Relaxed structures from a DFT study of the reaction O-H* + InEt2(hmds) → O-InEt2* + SiMe3(NHSiMe3) (first ligand exchange; hmds = bis(trimethylsilyl)amido) on hydroxylated bixbyite In2O3(111), with 3.4 bridging OH per nm²

They can include metastable forms and reference structures, such as a clean host or a free molecule. Learned potentials proposed many of the starting structures, and made any amorphous part.

A molecule (C10H28InNSi2), relaxed in r2SCAN+rVV10:
42
C10H28InNSi2
In -0.28 1.845 0.034
C -1.283 1.343 2.922
C -1.017 2.5 1.966
H -1.625 1.696 3.9
H -2.049 0.668 2.534
H -0.389 0.737 3.085
H -1.92 3.092 1.796
H -0.274 3.19 2.376
C 0.857 1.774 -2.848
C 0.218 2.755 -1.871
H 1.059 2.242 -3.817
H 0.22 0.906 -3.027
H 1.806 1.39 -2.469
H -0.709 3.17 -2.276
H 0.873 3.608 -1.677
C 2.539 0.856 0.895
Si 1.614 -0.724 0.424
C 1.666 -1.885 1.895
C 2.55 -1.547 -0.978
N 0.032 -0.253 -0.005
Si -1.343 -1.153 -0.462
C -2.701 0.098 -0.865
C -1.059 -2.211 -1.984
C -1.979 -2.28 0.895
H 3.572 0.64 1.182
H 2.08 1.361 1.752
H 2.599 1.569 0.063
H 2.694 -2.087 2.206
H 1.128 -1.472 2.751
H 1.205 -2.846 1.653
H 2.571 -0.917 -1.869
H 3.583 -1.766 -0.694
H 2.082 -2.493 -1.26
H -2.422 0.756 -1.696
H -3.624 -0.403 -1.166
H -2.961 0.721 0
H -0.334 -3.003 -1.781
H -1.983 -2.692 -2.313
H -0.671 -1.62 -2.818
H -2.176 -1.727 1.816
H -2.904 -2.78 0.596
H -1.249 -3.058 1.134

A slab (C10H40In49NO78Si2), relaxed in r2SCAN+rVV10 with the first 49 atoms held:
180
Lattice="14.3236 0 0 -7.1618 12.4046 0 0 0 27.5" pbc="T T F"
H 4.276 0.312 6.001
H 11.913 3.546 6
H 5.291 8.563 6
H 0.086 6.326 6.257
H -1.729 9.163 6.256
H 1.632 9.319 6.257
O 4.125 0.157 6.938
O 12.12 3.493 6.937
O 5.232 8.755 6.94
O -0.043 6.332 7.211
O 1.694 9.202 7.21
O -1.659 9.272 7.21
O 3.449 5.996 7.621
O -3.697 6.417 7.621
O 0.241 12.394 7.621
O 8.838 3.029 7.812
O 5.363 3.233 7.812
O 7.277 6.14 7.812
O 10.528 0.131 7.859
O 2.008 3.218 7.858
O 8.942 9.053 7.859
In -1.904 5.331 8.169
In 3.492 8.091 8.17
In -1.595 11.385 8.169
In 3.666 1.933 8.328
In 7.031 1.986 8.265
In 10.812 2.209 8.328
In 9.084 5.096 8.264
In 5.364 5.319 8.264
In 7 8.26 8.328
In -0.003 8.269 8.389
In 1.7 5.216 8.525
In -3.497 8.32 8.525
In 1.79 11.269 8.525
In 0.347 2.245 8.673
In -5.394 10.978 8.673
In 5.04 11.583 8.672
O 1.87 0.644 8.817
O 12.826 1.298 8.816
O 6.782 10.46 8.818
O -0.257 4.351 9.133
O 3.517 10.007 9.134
O -3.268 10.448 9.133
O 5.279 0.783 9.196
O 11.002 4.181 9.196
O 5.197 7.437 9.195
O -1.653 7.294 9.305
O 1.667 7.327 9.305
O -0.021 10.185 9.306
O 7.321 2.239 10.33
O 5.453 4.94 10.324
O 8.726 5.201 10.334
O 10.55 1.836 10.541
O 3.473 2.348 10.523
O 7.452 8.214 10.525
O 1.939 4.883 10.684
O -3.901 8.278 10.692
O 1.958 11.647 10.702
O 0.295 2.025 10.844
O -5.556 11.14 10.843
O 5.256 11.649 10.848
In 2.049 0.871 11.176
In 5.391 1.306 11.19
In 12.547 1.346 11.162
In 10.504 4.042 11.208
In 5.567 7.077 11.208
In 6.89 10.188 11.168
In 0.003 4.145 11.309
In -3.577 10.336 11.312
In 3.569 10.331 11.323
In 7.161 4.127 11.36
In 8.765 1.191 11.497
In 3.815 4.225 11.456
In 1.785 6.928 11.453
In 8.907 6.985 11.462
In -2.057 7.391 11.458
In 0.269 10.482 11.451
O -0.29 6.256 11.777
O 1.876 9.026 11.787
O -1.597 9.535 11.781
O -1.925 3.389 11.935
O 5.195 9.049 11.94
O -3.27 12.392 11.954
O 6.851 0.059 12.084
O 10.847 5.922 12.135
O 3.764 6.415 12.11
O 5.602 3.042 12.382
O 8.885 3.286 12.374
O 6.998 6.025 12.37
O 12.675 0.947 13.303
O 1.633 0.979 13.319
O 7.203 10.488 13.301
O 0.274 3.958 13.484
O 3.318 4.068 13.456
O 9.037 7.479 13.461
O -3.875 10.194 13.478
O 3.578 10.658 13.507
O 9.079 0.768 13.556
O 1.496 6.982 13.803
O -1.853 7.629 13.801
O 0.372 10.276 13.827
In -0.337 6.042 13.964
In 2.097 9.071 13.975
In -1.773 9.688 13.961
In -1.672 3.079 14.096
In 5.381 9.442 14.11
In -3.715 12.341 14.117
In 7.183 0.068 14.216
In 3.509 6.045 14.313
In -3.664 6.348 14.334
In 7.162 12.392 14.256
In 10.922 0.184 14.428
In 8.946 2.967 14.447
In 7.279 6.288 14.443
In 1.884 2.933 14.474
In 5.206 3.177 14.452
In 8.762 9.292 14.459
O 3.84 8.111 14.682
O -1.993 5.072 14.785
O -1.824 11.617 14.783
O 7.031 2.126 14.894
O 10.886 2.315 14.945
O 8.952 5.05 14.887
O 5.472 5.23 14.89
O 3.668 1.839 15.038
O 6.922 8.292 15.013
O 0.017 1.959 15.403
O -5.465 11.405 15.397
O 5.501 11.421 15.389
O 2.182 4.792 15.688
O -4.09 8.137 15.686
H 1.221 9.87 16.112
O 2.528 12.268 16.191
H -0.106 1.941 16.36
H 2.587 8.717 16.399
H 5.386 11.316 16.372
H -5.426 11.463 16.36
H 9.648 0.761 16.544
H 2.332 4.784 16.637
H -4.204 8.033 16.635
H 0.345 7.614 16.933
H 4.674 8.1 16.934
C 1.773 9.28 16.862
H 7.403 9.619 16.947
H 11.673 1.722 17.069
H 0.298 0.254 17.619
C 0.811 8.352 17.598
H 7.613 0.937 17.871
C 4.786 8.085 18.021
C 7.423 9.533 18.035
In 2.691 10.953 17.955
H 0.003 8.908 18.081
H -0.354 11.797 18.058
C 11.576 1.63 18.154
N 4.857 11.068 18.228
H 5.382 7.202 18.272
H 7.861 8.557 18.27
H 10.506 1.614 18.387
H 1.325 7.786 18.379
H 3.795 7.945 18.464
H 8.069 10.303 18.46
C 7.34 0.175 18.608
C 0.001 0.519 18.638
H 11.966 2.555 18.591
Si 5.662 9.595 18.692
H 0.224 1.579 18.798
Si 12.488 0.183 18.924
H 6.614 0.638 19.285
H -6.521 12.358 19.319
C 1.397 12.033 19.355
H 9.098 0.431 19.862
H 1.084 11.329 20.132
C 5.772 9.368 20.555
C 12.174 0.317 20.77
H 6.104 8.35 20.778
H 11.15 0.024 21.016
H 4.807 9.517 21.045
H 6.487 10.05 21.019
H 12.307 1.352 21.096
H 5.683 12.099 21.362

A slab (C10H40In49NO78Si2), relaxed in r2SCAN+rVV10 with the first 49 atoms held:
180
Lattice="14.3236 0 0 -7.1618 12.4046 0 0 0 27.5" pbc="T T F"
H 4.276 0.312 6.001
H 11.913 3.546 6
H 5.291 8.563 6
H 0.086 6.326 6.257
H -1.729 9.163 6.256
H 1.632 9.319 6.257
O 4.125 0.157 6.938
O 12.12 3.493 6.937
O 5.232 8.755 6.94
O -0.043 6.332 7.211
O 1.694 9.202 7.21
O -1.659 9.272 7.21
O 3.449 5.996 7.621
O -3.697 6.417 7.621
O 0.241 12.394 7.621
O 8.838 3.029 7.812
O 5.363 3.233 7.812
O 7.277 6.14 7.812
O 10.528 0.131 7.859
O 2.008 3.218 7.858
O 8.942 9.053 7.859
In -1.904 5.331 8.169
In 3.492 8.091 8.17
In -1.595 11.385 8.169
In 3.666 1.933 8.328
In 7.031 1.986 8.265
In 10.812 2.209 8.328
In 9.084 5.096 8.264
In 5.364 5.319 8.264
In 7 8.26 8.328
In -0.003 8.269 8.389
In 1.7 5.216 8.525
In -3.497 8.32 8.525
In 1.79 11.269 8.525
In 0.347 2.245 8.673
In -5.394 10.978 8.673
In 5.04 11.583 8.672
O 1.87 0.644 8.817
O 12.826 1.298 8.816
O 6.782 10.46 8.818
O -0.257 4.351 9.133
O 3.517 10.007 9.134
O -3.268 10.448 9.133
O 5.279 0.783 9.196
O 11.002 4.181 9.196
O 5.197 7.437 9.195
O -1.653 7.294 9.305
O 1.667 7.327 9.305
O -0.021 10.185 9.306
O 7.323 2.239 10.331
O 5.456 4.939 10.324
O 8.727 5.199 10.336
O 10.55 1.836 10.542
O 3.473 2.349 10.523
O 7.453 8.212 10.524
O 1.937 4.882 10.684
O -3.901 8.277 10.692
O 1.958 11.648 10.703
O 0.294 2.024 10.845
O -5.555 11.14 10.842
O 5.257 11.649 10.848
In 2.05 0.871 11.173
In 5.39 1.308 11.188
In 12.546 1.345 11.165
In 10.504 4.041 11.208
In 5.566 7.077 11.208
In 6.891 10.186 11.165
In 0.001 4.145 11.31
In -3.577 10.335 11.311
In 3.57 10.332 11.324
In 7.162 4.127 11.363
In 0.27 10.482 11.449
In 8.767 1.191 11.5
In 3.815 4.227 11.454
In 1.784 6.928 11.453
In 8.907 6.984 11.464
In -2.057 7.391 11.458
O -0.291 6.255 11.776
O 1.874 9.027 11.784
O -1.597 9.535 11.778
O -1.926 3.386 11.941
O 5.198 9.051 11.94
O -3.269 12.391 11.952
O 6.851 0.061 12.08
O 10.846 5.921 12.135
O 3.762 6.413 12.104
O 5.601 3.042 12.382
O 8.887 3.284 12.379
O 6.999 6.027 12.373
O 12.671 0.941 13.307
O 1.633 0.979 13.314
O 7.213 10.482 13.296
O 0.273 3.96 13.483
O 3.319 4.07 13.455
O 9.036 7.478 13.464
O -3.873 10.19 13.478
O 3.573 10.663 13.504
O 9.078 0.768 13.566
O 1.494 6.985 13.804
O -1.854 7.629 13.8
O 0.37 10.279 13.826
In -0.337 6.042 13.964
In 2.096 9.076 13.971
In -1.772 9.688 13.958
In -1.673 3.076 14.102
In 5.387 9.443 14.111
In -3.716 12.341 14.112
In 7.174 0.074 14.207
In 7.163 12.385 14.245
In 3.511 6.048 14.312
In -3.664 6.345 14.334
In 10.922 0.18 14.438
In 7.283 6.292 14.448
In 1.884 2.935 14.471
In 8.949 2.963 14.454
In 5.204 3.18 14.451
In 8.765 9.291 14.464
O 3.843 8.111 14.657
O -1.992 5.072 14.785
O -1.827 11.619 14.782
O 7.027 2.128 14.889
O 8.953 5.048 14.888
O 5.475 5.233 14.888
O 3.666 1.839 15.036
O 10.889 2.311 14.966
O 6.934 8.299 15.036
O 0.013 1.96 15.391
O -5.457 11.4 15.393
O 5.504 11.392 15.38
O 2.184 4.792 15.687
O -4.088 8.128 15.694
H 1.154 9.909 16.16
O 2.566 12.296 16.228
H -0.113 1.943 16.348
H 2.641 8.887 16.318
H -5.411 11.521 16.349
H 5.395 11.211 16.354
H 9.695 0.794 16.569
H 2.339 4.784 16.636
H -4.204 7.999 16.64
H 0.575 7.492 16.834
H 5.361 7.929 16.777
C 1.785 9.323 16.845
H 0.228 0.052 17.205
H 11.795 1.571 17.166
C 0.963 8.241 17.537
H 3.832 7.731 17.643
C 4.906 7.872 17.768
In 2.686 10.978 17.981
H 7.183 0.385 18.129
H 0.106 8.663 18.067
H 7.729 9.394 18.157
N 4.869 10.875 18.193
C 0.178 0.148 18.292
C 11.816 1.456 18.254
H 8.464 1.567 18.326
H 5.297 6.972 18.255
H 1.559 7.694 18.273
H 0.549 1.142 18.565
H 10.782 1.499 18.606
H 12.316 2.341 18.662
H -6.303 11.819 18.725
Si 5.347 9.33 18.847
C 7.882 0.806 18.856
Si 5.551 12.325 18.853
C 7.207 9.218 19.102
H 7.459 8.205 19.43
C 1.611 12.141 19.489
H 7.286 1.339 19.605
H 7.599 9.911 19.849
H 1.004 11.437 20.066
H 9.482 0.181 20.191
H 3.394 9.011 20.364
C 4.483 9.016 20.491
C 5.567 12.401 20.728
H 4.759 8.034 20.887
H 13.124 0.961 21.058
H 4.564 12.293 21.147
H 6.195 11.623 21.169
H 4.716 9.762 21.252

A slab (C10H40In49NO78Si2), relaxed in r2SCAN+rVV10 with the first 49 atoms held:
180
Lattice="14.3236 0 0 -7.1618 12.4046 0 0 0 27.5" pbc="T T F"
H 4.276 0.312 6.001
H 11.913 3.546 6
H 5.291 8.563 6
H 0.086 6.326 6.257
H -1.729 9.163 6.256
H 1.632 9.319 6.257
O 4.125 0.157 6.938
O 12.12 3.493 6.937
O 5.232 8.755 6.94
O -0.043 6.332 7.211
O 1.694 9.202 7.21
O -1.659 9.272 7.21
O 3.449 5.996 7.621
O -3.697 6.417 7.621
O 0.241 12.394 7.621
O 8.838 3.029 7.812
O 5.363 3.233 7.812
O 7.277 6.14 7.812
O 10.528 0.131 7.859
O 2.008 3.218 7.858
O 8.942 9.053 7.859
In -1.904 5.331 8.169
In 3.492 8.091 8.17
In -1.595 11.385 8.169
In 3.666 1.933 8.328
In 7.031 1.986 8.265
In 10.812 2.209 8.328
In 9.084 5.096 8.264
In 5.364 5.319 8.264
In 7 8.26 8.328
In -0.003 8.269 8.389
In 1.7 5.216 8.525
In -3.497 8.32 8.525
In 1.79 11.269 8.525
In 0.347 2.245 8.673
In -5.394 10.978 8.673
In 5.04 11.583 8.672
O 1.87 0.644 8.817
O 12.826 1.298 8.816
O 6.782 10.46 8.818
O -0.257 4.351 9.133
O 3.517 10.007 9.134
O -3.268 10.448 9.133
O 5.279 0.783 9.196
O 11.002 4.181 9.196
O 5.197 7.437 9.195
O -1.653 7.294 9.305
O 1.667 7.327 9.305
O -0.021 10.185 9.306
O 7.325 2.236 10.331
O 5.454 4.939 10.323
O 8.727 5.196 10.336
O 10.55 1.834 10.545
O 3.471 2.349 10.521
O 7.452 8.212 10.525
O 1.938 4.886 10.683
O -3.901 8.276 10.691
O 1.959 11.646 10.707
O 0.296 2.026 10.844
O -5.554 11.139 10.841
O 5.256 11.65 10.849
In 2.049 0.87 11.173
In 5.388 1.309 11.186
In 12.548 1.346 11.164
In 10.503 4.038 11.209
In 5.566 7.078 11.208
In 6.891 10.187 11.166
In 0.005 4.148 11.308
In -3.575 10.336 11.309
In 3.572 10.334 11.328
In 7.16 4.124 11.359
In 8.768 1.187 11.507
In 3.814 4.227 11.453
In 1.787 6.932 11.454
In 8.907 6.982 11.461
In -2.057 7.389 11.458
In 0.272 10.478 11.452
O -0.286 6.26 11.778
O 1.882 9.028 11.795
O -1.597 9.534 11.777
O -1.923 3.391 11.931
O 5.195 9.052 11.94
O -3.269 12.392 11.952
O 6.85 0.061 12.074
O 10.847 5.917 12.135
O 3.762 6.414 12.107
O 5.598 3.042 12.379
O 8.883 3.275 12.377
O 6.997 6.023 12.369
O 1.632 0.976 13.315
O 12.676 0.95 13.306
O 7.21 10.484 13.295
O 0.275 3.963 13.482
O 3.315 4.069 13.453
O 9.038 7.473 13.46
O -3.873 10.19 13.471
O 3.582 10.666 13.52
O 9.071 0.751 13.582
O 1.497 6.991 13.814
O -1.855 7.628 13.797
O 0.364 10.279 13.823
In -0.335 6.048 13.965
In 2.101 9.078 13.987
In -1.774 9.685 13.959
In -1.668 3.087 14.09
In 5.388 9.444 14.112
In -3.722 12.339 14.114
In 7.152 0.078 14.197
In 3.511 6.045 14.312
In 10.659 6.344 14.335
In 7.164 12.388 14.254
In 10.929 0.192 14.442
In 5.197 3.18 14.448
In 7.279 6.286 14.443
In 1.883 2.933 14.474
In 8.937 2.964 14.453
In 8.766 9.289 14.452
O 3.855 8.102 14.672
O -1.988 5.077 14.787
O -1.835 11.616 14.783
O 7.018 2.129 14.884
O 10.885 2.335 14.927
O 8.949 5.048 14.889
O 5.472 5.229 14.89
O 3.665 1.837 15.035
O 6.927 8.29 15.012
O 0.031 1.957 15.401
O -5.459 11.395 15.391
O 5.523 11.415 15.387
O 2.185 4.788 15.687
O -4.086 8.136 15.684
H 1.473 10.16 16.049
O 9.848 0.034 16.321
H -0.099 1.953 16.357
H 2.766 8.921 16.351
H 5.449 11.323 16.379
H -5.414 11.446 16.354
H 9.935 0.948 16.62
H 2.338 4.777 16.636
H -4.218 8.029 16.631
H 0.435 7.885 16.672
C 1.938 9.486 16.785
H 12.066 1.69 16.92
H 4.722 8.127 17.027
H 7.471 9.391 16.955
C 0.891 8.566 17.404
H 0.632 0.254 17.661
H 0.078 9.13 17.867
C 12.01 1.713 18.01
C 7.523 9.432 18.046
In 2.859 11.069 18.017
C 4.814 8.156 18.116
H 1.331 7.933 18.179
N 5.048 11.134 18.226
H 10.955 1.847 18.266
H 12.515 2.624 18.348
H 5.347 7.25 18.419
H 7.926 8.471 18.381
H 8.214 10.214 18.364
H 8.088 1.253 18.542
H 3.81 8.1 18.547
C 0.308 0.44 18.69
Si 5.782 9.636 18.727
Si 12.766 0.235 18.885
H 0.596 1.463 18.949
H -6.283 12.178 19.34
C 8.498 1 19.524
H 0.739 11.332 19.626
C 1.662 11.918 19.645
H 9.381 1.625 19.68
H 7.757 1.314 20.267
C 5.901 9.475 20.596
H 2.143 11.699 20.601
C 12.371 0.493 20.701
H 11.297 0.406 20.884
H 6.203 8.458 20.859
H 12.673 1.5 21.002
H 6.64 10.154 21.028
H 4.943 9.675 21.084
H 5.715 12.189 21.356

A slab (C10H40In49NO78Si2), relaxed in r2SCAN+rVV10 with the first 49 atoms held:
180
Lattice="14.3236 0 0 -7.1618 12.4046 0 0 0 27.5" pbc="T T F"
H 4.276 0.312 6.001
H 11.913 3.546 6
H 5.291 8.563 6
H 0.086 6.326 6.257
H -1.729 9.163 6.256
H 1.632 9.319 6.257
O 4.125 0.157 6.938
O 12.12 3.493 6.937
O 5.232 8.755 6.94
O -0.043 6.332 7.211
O 1.694 9.202 7.21
O -1.659 9.272 7.21
O 3.449 5.996 7.622
O -3.696 6.416 7.621
O 0.241 12.394 7.621
O 8.838 3.029 7.812
O 5.363 3.233 7.812
O 7.277 6.14 7.812
O 10.528 0.13 7.859
O 2.008 3.218 7.858
O 8.942 9.052 7.859
In -1.904 5.331 8.169
In 3.492 8.091 8.17
In -1.595 11.385 8.169
In 3.666 1.933 8.328
In 7.031 1.986 8.265
In 10.812 2.209 8.328
In 9.084 5.096 8.264
In 5.364 5.319 8.264
In 7 8.26 8.328
In -0.003 8.269 8.389
In 1.7 5.216 8.525
In -3.497 8.32 8.525
In 1.79 11.269 8.525
In 0.347 2.245 8.673
In -5.394 10.978 8.673
In 5.04 11.583 8.672
O 1.87 0.644 8.817
O 12.826 1.298 8.816
O 6.782 10.46 8.818
O -0.257 4.351 9.133
O 3.517 10.007 9.134
O -3.268 10.448 9.133
O 5.279 0.783 9.196
O 11.002 4.181 9.196
O 5.198 7.437 9.195
O -1.653 7.294 9.305
O 1.667 7.327 9.305
O -0.021 10.185 9.306
O 7.324 2.239 10.331
O 5.456 4.939 10.324
O 8.727 5.199 10.336
O 10.55 1.836 10.543
O 3.473 2.349 10.523
O 7.453 8.212 10.524
O 1.937 4.882 10.684
O -3.901 8.277 10.692
O 1.958 11.648 10.703
O 0.294 2.025 10.844
O -5.554 11.14 10.841
O 5.257 11.649 10.848
In 2.05 0.871 11.173
In 5.39 1.309 11.188
In 12.546 1.345 11.164
In 10.504 4.041 11.209
In 5.567 7.077 11.208
In 6.892 10.187 11.164
In 0.001 4.145 11.309
In -3.577 10.335 11.312
In 3.57 10.332 11.324
In 7.162 4.127 11.363
In 0.27 10.482 11.449
In 8.767 1.19 11.502
In 3.816 4.227 11.454
In 1.785 6.928 11.453
In 8.907 6.983 11.464
In -2.057 7.39 11.458
O -0.291 6.256 11.776
O 1.875 9.027 11.785
O -1.597 9.535 11.778
O -1.926 3.386 11.94
O 5.198 9.051 11.939
O -3.269 12.391 11.953
O 6.851 0.062 12.081
O 10.846 5.92 12.136
O 3.763 6.412 12.104
O 5.601 3.042 12.381
O 8.887 3.282 12.379
O 6.998 6.027 12.373
O 12.671 0.942 13.307
O 1.633 0.979 13.314
O 7.215 10.482 13.294
O 0.274 3.961 13.482
O 3.319 4.07 13.455
O 9.037 7.478 13.464
O -3.872 10.19 13.478
O 3.574 10.663 13.505
O 9.077 0.766 13.57
O 1.494 6.985 13.804
O -1.854 7.629 13.8
O 0.369 10.281 13.824
In -0.337 6.043 13.963
In 2.096 9.075 13.972
In -1.771 9.688 13.958
In -1.673 3.077 14.101
In 5.388 9.444 14.109
In -3.717 12.34 14.113
In 7.169 0.076 14.207
In 7.164 12.385 14.245
In 3.511 6.048 14.312
In -3.664 6.346 14.334
In 10.924 0.18 14.437
In 7.283 6.292 14.448
In 1.883 2.935 14.47
In 8.948 2.963 14.454
In 5.203 3.181 14.451
In 8.765 9.29 14.465
O 3.847 8.11 14.652
O -1.992 5.072 14.785
O -1.827 11.618 14.786
O 7.026 2.13 14.889
O 8.953 5.048 14.887
O 5.475 5.233 14.887
O 3.666 1.839 15.035
O 10.889 2.313 14.963
O 6.933 8.299 15.034
O 0.013 1.963 15.389
O -5.457 11.399 15.394
O 5.51 11.392 15.378
O 2.185 4.792 15.687
O -4.089 8.129 15.695
H 1.207 9.941 16.129
O 2.592 12.309 16.244
H -0.11 1.948 16.346
H 2.658 8.871 16.322
H 5.405 11.216 16.355
H -5.409 11.516 16.35
H 9.752 0.808 16.585
H 2.339 4.782 16.636
H -4.206 8.001 16.641
H 5.283 7.952 16.746
H 0.528 7.549 16.801
C 1.804 9.336 16.828
H 11.819 1.589 17.148
H 0.253 0.088 17.213
C 0.931 8.287 17.508
H 3.826 7.735 17.728
C 4.906 7.888 17.768
H 0.08 8.742 18.02
H 7.757 9.439 18.033
In 2.716 10.972 17.981
H 8.083 1.312 18.217
C 11.819 1.472 18.236
H 5.343 6.991 18.22
N 4.899 10.889 18.187
C 0.189 0.192 18.299
H 1.493 7.723 18.257
H -0.167 12.344 18.255
H 0.543 1.193 18.567
H 10.778 1.508 18.57
H 12.306 2.359 18.655
H -6.284 11.877 18.743
Si 5.405 9.346 18.824
Si 5.562 12.348 18.847
C 7.676 0.535 18.87
C 7.275 9.239 18.996
H 7.547 8.222 19.293
C 1.611 12.082 19.505
H 7.065 1.045 19.623
H 7.69 9.92 19.74
H 9.456 0.289 20.098
H 1.174 11.351 20.19
H 3.527 9.05 20.435
C 4.621 9.025 20.506
C 12.723 0.024 20.722
H 4.892 8.029 20.868
H 13.069 1.006 21.053
H 4.56 12.273 21.132
H 6.221 11.681 21.167
H 4.912 9.749 21.267

A slab (C4H21In49O78), relaxed in r2SCAN+rVV10 with the first 49 atoms held:
152
Lattice="14.3236 0 0 -7.1618 12.4046 0 0 0 27.5" pbc="T T F"
H 4.276 0.312 6.001
H 11.913 3.546 6
H 5.291 8.563 6
H 0.086 6.326 6.257
H -1.729 9.163 6.256
H 1.632 9.319 6.257
O 4.125 0.157 6.938
O 12.12 3.493 6.937
O 5.232 8.755 6.94
O -0.043 6.332 7.211
O 1.694 9.202 7.21
O -1.659 9.272 7.21
O 3.449 5.996 7.621
O -3.697 6.417 7.621
O 0.241 12.394 7.621
O 8.838 3.029 7.812
O 5.363 3.233 7.812
O 7.277 6.14 7.812
O 10.528 0.131 7.859
O 2.008 3.218 7.858
O 8.942 9.053 7.859
In -1.904 5.331 8.169
In 3.492 8.091 8.17
In -1.595 11.385 8.169
In 3.666 1.933 8.328
In 7.031 1.986 8.265
In 10.812 2.209 8.328
In 9.084 5.096 8.264
In 5.364 5.319 8.264
In 7 8.26 8.328
In -0.003 8.269 8.389
In 1.7 5.216 8.525
In -3.497 8.32 8.525
In 1.79 11.269 8.525
In 0.347 2.245 8.673
In -5.394 10.978 8.673
In 5.04 11.583 8.672
O 1.87 0.644 8.817
O 12.826 1.298 8.816
O 6.782 10.46 8.818
O -0.257 4.351 9.133
O 3.517 10.007 9.134
O -3.268 10.448 9.133
O 5.279 0.783 9.196
O 11.002 4.181 9.196
O 5.197 7.437 9.195
O -1.653 7.294 9.305
O 1.667 7.327 9.305
O -0.021 10.185 9.306
O 7.325 2.225 10.34
O 5.449 4.94 10.328
O 8.723 5.187 10.339
O 10.542 1.832 10.549
O 3.472 2.349 10.525
O 7.451 8.205 10.522
O 1.942 4.889 10.684
O -3.901 8.276 10.693
O 1.955 11.652 10.707
O 0.299 2.03 10.839
O -5.55 11.14 10.833
O 5.263 11.647 10.844
In 2.047 0.869 11.174
In 5.388 1.308 11.188
In 12.549 1.351 11.151
In 10.496 4.033 11.209
In 5.565 7.08 11.214
In 6.895 10.179 11.169
In 0.002 4.149 11.303
In -3.579 10.335 11.313
In 3.578 10.334 11.317
In 7.157 4.117 11.365
In 0.266 10.482 11.437
In 8.771 1.182 11.536
In 3.812 4.229 11.462
In 1.781 6.931 11.451
In 8.904 6.977 11.463
In -2.062 7.389 11.459
O -0.291 6.261 11.77
O 1.86 9.034 11.773
O -1.591 9.54 11.787
O -1.925 3.401 11.921
O 5.195 9.048 11.963
O -3.268 12.392 11.955
O 6.854 0.053 12.089
O 10.838 5.916 12.132
O 3.758 6.431 12.123
O 5.594 3.04 12.386
O 8.883 3.259 12.391
O 6.994 6.016 12.372
O 1.618 0.968 13.314
O 12.678 0.972 13.273
O 7.26 10.458 13.269
O 0.274 3.969 13.47
O 3.31 4.083 13.462
O 9.029 7.465 13.464
O -3.873 10.182 13.474
O 3.55 10.676 13.472
O 9.062 0.74 13.647
O 1.486 7 13.799
O -1.862 7.623 13.791
In 2.102 9.096 13.94
O 0.365 10.262 13.906
In -0.341 6.043 13.955
In -1.782 9.68 13.966
In -1.67 3.079 14.082
In 5.381 9.476 14.147
In -3.74 12.338 14.112
In 7.127 0.077 14.209
In 7.141 12.362 14.242
In 3.493 6.074 14.325
In 10.653 6.335 14.33
In 10.969 0.181 14.431
In 7.273 6.291 14.447
In 1.871 2.933 14.466
In 8.942 2.953 14.474
In 5.184 3.194 14.453
In 8.756 9.285 14.451
O 3.79 8.157 14.747
O -1.993 5.071 14.78
O -1.854 11.615 14.785
O 7.004 2.133 14.898
O 10.892 2.319 14.948
O 8.941 5.041 14.889
O 5.454 5.25 14.891
O 3.653 1.841 15.033
O 6.921 8.292 15.033
O 5.556 11.373 15.307
O 0.013 1.969 15.38
O -5.453 11.395 15.402
O 2.163 4.8 15.681
O -4.088 8.125 15.686
H -0.151 1.974 16.331
H -5.396 11.511 16.357
O 3.077 12.118 16.425
H 2.29 4.796 16.634
H -4.206 7.992 16.631
H 9.967 0.547 16.824
H 3.913 8.805 17.041
H 12.015 2.14 17.135
H 6.334 8.317 17.424
In 4.896 11.295 17.361
H -0.272 0.65 17.845
C 4.429 9.25 17.896
C 12.293 1.909 18.168
C 13.056 0.591 18.304
C 5.653 8.414 18.273
H -1.464 2.763 18.558
H 5.366 7.4 18.572
H 11.357 1.877 18.733
H 3.714 9.302 18.723
H 6.209 8.849 19.108
H 13.239 0.36 19.357
